Computed values

the reaction RuCl2(CO)3* → RuCl2(CO)2* + CO* on Ru(0001) precovered with 23.6 B per nm², 1.02 nm² cell by harmonic transition-state theory on optB88-vdW//rev-vdW-DF2 (remark: the same calculation in rev-vdW-DF2 missed its lab check on clean surfaces' barriers; the layer has a lower arrangement that the search missed; the barrier may be too high, as the path starts above the reactants' lowest state; the saddle has no imaginary mode on a rigid slab; the search may have missed a lower arrangement of the layer; a lower path, on which other bonds change too, may exist; may be too fast, as any rise to the separated fragments isn't counted) → log10 of the reaction probability per incident gas molecule at 300 °C 0.0
CH3OH* → CH3* + OH* on C6H6/Mo(321) (C6H6 precoverage = 1.2 nm⁻²), surface cell area 1.67 nm² by harmonic transition-state theory on rev-vdW-DF2 (remark: this method missed its lab check on clean surfaces' barriers; any barrier to entering the layer is left out) → log10 of the unblocked reaction probability per gas-surface encounter at 300 °C (no blocking by the layer) -0.4
HCOOH(a) → COOH(a) + H(a) on Rh(111) precovered with 1.3 hexafluoroacetylacetonato ligands/nm², 1.57 nm² cell, hfac: hexafluoroacetylacetonate by harmonic transition-state theory on RPBE//rev-vdW-DF2 (remark: any barrier to entering the layer is left out) → log10 of the unblocked reaction probability per gas-surface encounter at 300 °C (no blocking by the layer) -8.7